DFT results

At the r2SCAN molecular dynamics level, the P primary knock-on atom (PKA) in gallium monophosphide (F$\bar{4}$3m) (E$_{recoil}$ = 18.8 eV, single run, T = 0 K, N = 144 atoms, CN = 4 (Ga), PKA direction [0.75 0.4 1], 54° off the PKA→Ga bond vector, impact parameter b = 1.3 Å to P 3.6 Å ahead) shows a number of vacant Ga sites left of 0.00, a number of vacant P sites left of 1, a number of atoms left out of place (interstitial, shifted or on another element's site) of 2, a number of atoms that took a like atom's site of 0.00 and a final distance of the struck atom from its site of 4.8 Å.